Formula & Space group & Case & Theory & Remark & Result \\
\hline
LiRhGa2 & Fm-3m & r2SCAN structure & DFT-PBEsol & - & ballistic conductance per unit area across the (001) plane 0.960 ×10¹⁵ S/m²; ballistic conductance per unit area across the (110) plane 0.914 ×10¹⁵ S/m²; ballistic conductance per unit area across the (111) plane 0.946 ×10¹⁵ S/m² \\
Y$_{4}$C$_{5}$ & Pbam, No. 55 & structure optimized with r2SCAN, axes chosen so that b > a > c & DFT-HSE06 & - & ballistic conductance per unit area across the (001) plane 0.396 ×10¹⁵ S/m²; ballistic conductance per unit area across the (100) plane 0.285 ×10¹⁵ S/m²; ballistic conductance per unit area across the (010) plane 0.293 ×10¹⁵ S/m²; ballistic conductance per unit area across the (110) plane 0.303 ×10¹⁵ S/m²; ballistic conductance per unit area across the (101) plane 0.392 ×10¹⁵ S/m²; ballistic conductance per unit area across the (011) plane 0.396 ×10¹⁵ S/m² \\
Ir3Ge7 & Im-3m & r2SCAN structure & LAK & its Fermi surface is small, so slight doping could change this greatly & ballistic conductance per unit area across the (001) plane 0.0278 ×10¹⁵ S/m²; ballistic conductance per unit area across the (110) plane 0.0272 ×10¹⁵ S/m²; ballistic conductance per unit area across the (111) plane 0.0272 ×10¹⁵ S/m² \\
Ti$_{3}$SiC$_{2}$ & P6$_{3}$/mmc, No. 194 & - & DFT-r2SCAN & not checked against measurements & ballistic conductance per unit area across the (0001) plane 0.474 ×10¹⁵ S/m²; ballistic conductance per unit area across the (10-10) plane 0.468 ×10¹⁵ S/m²; ballistic conductance per unit area across the (11-20) plane 0.471 ×10¹⁵ S/m²; ballistic conductance per unit area across the (10-11) plane 0.479 ×10¹⁵ S/m²; mean ballistic G/A, averaged over all planes 0.500 ×10¹⁵ S/m² \\
Re$_{3}$B & Cmcm, No. 63 & after r2SCAN structural relaxation, unit cell with a < c < b & DFT-HSE06 & - & ballistic conductance per unit area across the (001) plane 0.831 ×10¹⁵ S/m²; ballistic conductance per unit area across the (100) plane 0.908 ×10¹⁵ S/m²; ballistic conductance per unit area across the (010) plane 0.523 ×10¹⁵ S/m²; ballistic conductance per unit area across the (110) plane 0.887 ×10¹⁵ S/m²; ballistic conductance per unit area across the (101) plane 0.922 ×10¹⁵ S/m²; ballistic conductance per unit area across the (011) plane 0.762 ×10¹⁵ S/m² \\
HfPtAl & P-62m & r2SCAN structure & DFT-HSE06 & - & ballistic conductance per unit area across the (0001) plane 0.665 ×10¹⁵ S/m²; ballistic conductance per unit area across the (10-10) plane 0.319 ×10¹⁵ S/m²; ballistic conductance per unit area across the (11-20) plane 0.311 ×10¹⁵ S/m²; ballistic conductance per unit area across the (10-11) plane 0.599 ×10¹⁵ S/m² \\
cubic Laves phase Al$_{2}$Lu & - & - & LAK & not checked against measurements & ballistic conductance per unit area across the (001) plane 0.522 ×10¹⁵ S/m²; ballistic conductance per unit area across the (110) plane 0.536 ×10¹⁵ S/m²; ballistic conductance per unit area across the (111) plane 0.541 ×10¹⁵ S/m²; mean ballistic G/A, averaged over all planes 0.535 ×10¹⁵ S/m² \\
D022 TaPd3 & I4/mmm & - & DFT-HSE06 & not checked against measurements & ballistic conductance per unit area across the (001) plane 0.429 ×10¹⁵ S/m²; ballistic conductance per unit area across the (100) plane 0.508 ×10¹⁵ S/m²; ballistic conductance per unit area across the (110) plane 0.549 ×10¹⁵ S/m²; ballistic conductance per unit area across the (101) plane 0.492 ×10¹⁵ S/m²; ballistic conductance per unit area across the (111) plane 0.536 ×10¹⁵ S/m²; mean ballistic G/A, averaged over all planes 0.498 ×10¹⁵ S/m² \\
LaAuAl & Pnma & r2SCAN structure, axes b < c < a & DFT-r2SCAN & - & ballistic conductance per unit area across the (111) plane 0.417 ×10¹⁵ S/m² \\
beta-PdBi & - & DFT-r2SCAN optimised structure, b$_{0}$ < a$_{0}$ < c$_{0}$ & DFT-HSE06 & - & ballistic conductance per unit area across the (001) plane 0.481 ×10¹⁵ S/m²; ballistic conductance per unit area across the (100) plane 0.498 ×10¹⁵ S/m²; ballistic conductance per unit area across the (010) plane 0.492 ×10¹⁵ S/m²; ballistic conductance per unit area across the (110) plane 0.526 ×10¹⁵ S/m²; ballistic conductance per unit area across the (101) plane 0.491 ×10¹⁵ S/m²; ballistic conductance per unit area across the (011) plane 0.506 ×10¹⁵ S/m² \\
CaF2-type NiSi$_{2}$ & - & - & LAK & not checked against measurements & ballistic conductance per unit area across the (001) plane 0.492 ×10¹⁵ S/m²; ballistic conductance per unit area across the (110) plane 0.520 ×10¹⁵ S/m²; ballistic conductance per unit area across the (111) plane 0.550 ×10¹⁵ S/m²; mean ballistic G/A, averaged over all planes 0.524 ×10¹⁵ S/m² \\
MgPt$_{5}$P & P4/mmm, No. 123 & cell and coordinates from the r²SCAN meta-GGA & DFT-HSE06 & - & ballistic conductance per unit area across the (001) plane 0.441 ×10¹⁵ S/m²; ballistic conductance per unit area across the (100) plane 0.459 ×10¹⁵ S/m²; ballistic conductance per unit area across the (110) plane 0.468 ×10¹⁵ S/m²; ballistic conductance per unit area across the (101) plane 0.468 ×10¹⁵ S/m²; ballistic conductance per unit area across the (111) plane 0.472 ×10¹⁵ S/m² \\
MoZn$_{7}$ & Fm-3m, No. 225 & cell and coordinates from the r²SCAN meta-GGA & DFT-r2SCAN & - & ballistic conductance per unit area across the (001) plane 0.473 ×10¹⁵ S/m²; ballistic conductance per unit area across the (110) plane 0.450 ×10¹⁵ S/m²; ballistic conductance per unit area across the (111) plane 0.442 ×10¹⁵ S/m² \\
LiGa & Fd-3m & r2SCAN structure & r2SCAN+SOC & - & ballistic conductance per unit area across the (001) plane 0.0941 ×10¹⁵ S/m²; ballistic conductance per unit area across the (110) plane 0.0939 ×10¹⁵ S/m²; ballistic conductance per unit area across the (111) plane 0.0923 ×10¹⁵ S/m² \\
A15 Mo3Si & Pm-3n & r2SCAN structure & DFT-r2SCAN & - & ballistic conductance per unit area across the (001) plane 0.804 ×10¹⁵ S/m²; ballistic conductance per unit area across the (110) plane 0.766 ×10¹⁵ S/m²; ballistic conductance per unit area across the (111) plane 0.765 ×10¹⁵ S/m² \\
Hf2Co & Fd-3m & r2SCAN structure & r2SCAN+SOC & - & ballistic conductance per unit area across the (001) plane 0.263 ×10¹⁵ S/m²; ballistic conductance per unit area across the (110) plane 0.286 ×10¹⁵ S/m²; ballistic conductance per unit area across the (111) plane 0.299 ×10¹⁵ S/m² \\